Computed values

NbWS3Se, Br_{Se} in a sheet, 1 in 6 | r²SCAN+SOC (remark: doubtful) | work function Φ: 5.92 eV
(0001) Sc6Sn2O surface (P-3m1), 5.1 Å film | DFT (PBEsol) | work function Φ: 3.79 eV
(001) Y3Sc2 surface (C2/c), 12.4 Å film | HISS | work function Φ: 3.09 eV
(010) Co3NiCu3 surface (Imm2), 7.0 Å film | DFT (PBEsol) | work function Φ: 4.77 eV
(110) Ca2Ag surface (Pnma), 5.3 Å film | MVS | work function Φ: 2.74 eV
(001) Pd2Ge3 surface (Pnma), 6.3 Å film | HSE06 hybrid DFT | work function Φ: 4.44 eV
Sc6Ir5Pt (Cmmm), (010) surface, 13.3 Å film | HISS | work function Φ: 4.01 eV
La3ZnIn2 (P-3m1), (10-10) surface, 4.7 Å film | HSE06 hybrid DFT | work function Φ: 2.97 eV
ZrGa2Al3, (001) thin film, about 12 Å thick (on the ordered crystal's own axes), with In for the outermost Al | HISS (remark: doubtful) | work function Φ: 4.00 eV
Ru2Co3, (001) thin film, about 13 Å thick ({110} on the underlying cubic axes) | r2SCAN meta-GGA (remark: doubtful) | work function Φ: 4.36 eV
Mo2N3 (Cm), (010) surface, 4.3 Å film | DFT (PBEsol) | work function Φ: 3.82 eV
(10-11) MgNi4P2 surface (R-3m), 9.7 Å film | HSE06 hybrid DFT | work function Φ: 4.63 eV
(010) lanthanum diantimonide surface (P21/c), 7.3 Å film | r2SCAN meta-GGA | work function Φ: 3.62 eV
KOsOCl4, Ca_{K} in a sheet, 1 in 4 | mBEEF | work function Φ: 7.13 eV
(010) Ca2Zn3Ge surface (Pmc21), 7.7 Å film | vdW-DF2 | work function Φ: 3.21 eV
(11-20) Ni2CuAl2 surface (P3m1), 4.0 Å film | vdW-DF2 | work function Φ: 4.38 eV
Zr4TaN4 (I4/m), (001) surface, 4.6 Å film | rev-vdW-DF2 | work function Φ: 3.17 eV
(010) Ba4SrAu surface (P21/m), 4.2 Å film | r2SCAN meta-GGA | work function Φ: 2.20 eV
Au2Cu (P-62m), (10-10) surface, 13.0 Å film | r²SCAN+D3(BJ) | work function Φ: 4.94 eV
(100) CoPt5 surface (Cmmm), 7.7 Å film | HSE03 (remark: doubtful: the cells may be in different spin or electronic states, so their differences needn't come from the stated change) | work function Φ: 5.33 eV
(100) V4Al3 surface (I4/mmm), 7.8 Å film | HSE06 hybrid DFT | work function Φ: 3.47 eV
(11-20) Zr3NbC2N2 surface (P-6m2), 6.3 Å film | r2SCAN meta-GGA | work function Φ: 3.52 eV
(110) VNiGa surface (I4mm), 11.3 Å film | DFT-LDA | work function Φ: 4.47 eV
(100) ZrFeNiSi2 surface (I-4m2), 7.4 Å film | DFT (PBEsol) | work function Φ: 4.49 eV